{"compound": "Si_Hf defect near the interface between amorphous HfO2 and the amorphous In3GaZn2O8 beneath it", "system": "z = 1.5 Å into a-HfO2 (z = 0 at interface 1), bonding neighbors: 6 O", "method": "hybrid DFT (HSE06)", "remark": "one site in one model; shallow levels aren't counted", "stable charge q between the valence and conduction band edges of a-In3GaZn2O8 [e]": 0.00}
{"compound": "Al_In defect near the interface between amorphous Al2O3 and the amorphous In3GaZn2O8 beneath it", "system": "z = 0.7 Å into a-In3GaZn2O8 (z = 0 at interface 1), bonding neighbors: 5 O", "method": "HISS", "remark": "one site in one model; shallow levels aren't counted", "stable charge q between the valence and conduction band edges of a-In3GaZn2O8 [e]": 0.00}